{"compound": "amorphous SiO2 with 4.1 OH per nm²", "system": "reaction O-H* + O-GeCl3* → (O)2GeCl2* + HCl (later ligand exchange; following O-H* + GeCl4 → O-GeCl3* + HCl; the grafted Ge is bonded to one O of the surface), 1.45 nm² cell", "method": "transition-state theory on ωB97M-V//r2SCAN+rVV10 with a CCSD(T) cluster correction", "remark": "r2SCAN+rVV10 missed its lab check on barriers; a higher saddle may lie on the way; one patch of a glass that a learned potential made", "log10 of the rate constant of crossing the barrier in s⁻¹ (100 °C)": -5.7, "log10 of the rate constant of crossing the barrier in s⁻¹ (200 °C)": -1.9, "log10 of the rate constant of crossing the barrier in s⁻¹ (300 °C)": 0.5, "log10 of the rate constant of crossing the barrier in s⁻¹ (400 °C)": 2.3}
{"compound": "(0001)-oriented beta-Si3N4 with surface concentrations of 6.0 NH2/nm2 and 6.0 NH/nm2", "system": "reaction N-H* + BEt3 → N-BEt2* + C2H6 (first ligand exchange), 1.50 nm² cell", "method": "transition-state theory on HSE06-D3(BJ)//r2SCAN+rVV10", "remark": "r2SCAN+rVV10 missed its lab check on barriers", "log10 of the rate constant of crossing the barrier in s⁻¹ (from the adsorbed state, 100 °C)": -6.5, "log10 of the rate constant of crossing the barrier in s⁻¹ (from the adsorbed state, 200 °C)": -2.3, "log10 of the rate constant of crossing the barrier in s⁻¹ (from the adsorbed state, 300 °C)": 0.4, "log10 of the rate constant of crossing the barrier in s⁻¹ (from the adsorbed state, 400 °C)": 2.4}